First-principles data

At the rev-vdW-DF2 level, Al(CH2CHCH2)(C2H5)* → Al(CH2CHCH2)* + C2H5* on Al/Ni-terminated NiAl(110) shows a dTS(Al-C), breaking bond of 2.64 angstrom, an imaginary frequency of the transition state (magnitude, rigid slab) of 154 cm⁻¹, a transition-state net Bader charge of the adsorbate of 0.13 e and a ZPE correction to Ea,fwd of -0.03 eV.